r2SCAN run on BaIn4As2 [C2/m] finished: ⟨d⟩ from the As site to its 5 NNs = 2.883 Å